Simulation summary

crystal; space group; case; functional; remark; result
interstitial H at the (110) twin boundary in MnP-type NiSi; -; 2.94 solute atoms per nm²; r2SCAN; -; "shortest H-Ni distance 1.66 Å; shortest H-Si distance 1.89 Å; Bader charge of the H solute -0.29 e; expansion normal to the boundary, relative to the clean one 0.07 Å"
dissociative (e,2e) ionization of gas-phase Co(CO) to CO⁺ and neutral Co; -; -; CCSD(T)//ωB97X-D3(BJ); not checked against measurements; thermochemical threshold energy at 0 K 15.32 eV
gas-phase reaction SiH3(SH) → SiH2 + H2S; -; -; CCSD(T)//PBE0-D3(BJ); not checked against measurements; reaction enthalpy at 298 K 272.1 kJ/mol
pristine AlN(10-10); -; "N atom (bonded to 2 C and Si, and to Al of the surface; one of 2 alike) of intact adsorbed SiMe2(NMe2)2, coverage 1.08 × 10¹⁴ cm⁻²"; PBEsol ΔSCF on r²SCAN+rVV10 geometries; "not checked against measurements; at best metastable, as a reacted form is lower"; core-level N 1s binding-energy shift (relative to N bonded to 2 C and Si in gaseous SiMe2(NMe2)2) 1.69 eV
a-InGaZnO4 model prepared by cooling at 270 K/ps; -; "Zn atom (neighbours O at 1.88, 1.95 and 2.05 Å; H at 1.75 Å; nearest metal Zn at 2.62 Å; 1.75 Å from the defect) at an O vacancy holding two H (charge 0; as two H on metals; the missing O was bonded to 1 In, 1 Ga and 2 Zn; nearest metals Ga at 1.8 Å, Zn at 2.0 Å, In at 2.2 Å, Zn at 2.3 Å and In at 3.6 Å)"; HSE06 on r²SCAN geometries; "such values missed their lab check; a learned potential made the glass"; "quadrupole coupling C_Q of ⁶⁷Zn 22.9 MHz; field-gradient asymmetry η 0.83"
IrF⁺ + NH2⁻ channel in the electron-impact ion-pair dissociation of gas-phase IrF(NH2); -; -; ωB97M-V//ωB97X-D3(BJ); "not checked against measurements; a ground state's spin is unsure"; thermochemical threshold energy at 0 K 12.29 eV
tetragonal Hf0.5Zr0.5O2 in P42/nmc with Y at 6.25% and Ti at 3.12% of the cation sites and O vacancies at 1.56% of the O sites for charge neutrality; -; stress-free, Zr15Hf14Y2TiO63 SQS supercell, one configuration; r²SCAN+rVV10; this method missed its lab check; energy relative to the polar Pca21 phase 6.7 meV per formula unit
V_O near the a-HfO2/1L-WS2 interface; -; distance to interface 1 = 3.2 Å, in a-HfO2, Hf coordination number 3; TASK; "one site in one model; a lower structure may be missing; the same calculation in HSE06 missed its lab check"; transition level above valence band of monolayer WS2 (+2/+1) 1.67 eV
Cl-covered Ge(001)-2×1; -; "reaction H2(g) + Cl* → H* + HCl(g) (exchange with a surface group; the two bonds swap partners) at a surface Ge atom, 2.56 nm² cell"; ωB97M-V//r²SCAN+rVV10 with a CCSD(T) cluster correction; not checked against measurements; "adsorption energy before reaction (negative if bound) -0.04 eV; reaction energy (from the separated reactants to the separated products) 0.43 eV; reaction energy (from the separated reactants to the adsorbed products, before desorption) 0.29 eV; desorption energy of the gaseous product 0.13 eV"
wurtzite GaN; -; boron-vacancy pair (B_{Ga}–V_{Ga}), charge 0, spin 3/2, about C1 symmetry, nucleus: Ga with 4 N at 1.92 to 2.00 Å, 2.0 Å from the atom with the most spin; r²SCAN on HSE06 geometries; -; "quadrupole coupling eQVzz/h of ⁶⁹Ga 13.5 MHz; net spin on the atom (in its Voronoi cell) -0.006 electrons"
α-AlF3(01-12) plus one AlF3 unit; -; "ligand transfer F* + SiCl4 → Cl* + SiFCl3, which hands Cl to the added Al atom (originally bonded to 5 F; already with 2 Cl in place of as many F), 1.92 nm² slab cell"; ωB97M-V//r²SCAN+rVV10; "r2SCAN+rVV10 missed its lab check on barriers; a higher saddle may lie on the way; the barrier may be largely the molecule's release from another site"; "activation barrier (from the adsorbed state) 0.75 eV; transition-state energy (relative to the separated reactants) 0.05 eV"
Rh; #225; interstitial nitrogen atom (N_{i}); r²SCAN + defect scattering theory; -; residual resistivity in the dilute limit 2.18 μΩ cm per at.%